DFT-r2SCAN predicts that dissolved Cr in Ni2Si (space group Pnma) (rich limits set by the pure elements or spontaneous vacancies, ignoring other compounds) (remark: this method missed its lab check) has an activation energy for Ni-vacancy-mediated diffusion at equilibrium under Ni-rich conditions, referenced to the most stable site of 3.07 eV and an equilibrium Ea for Ni-vacancy-assisted diffusion from the ground-state site, Si-rich of 1.83 eV.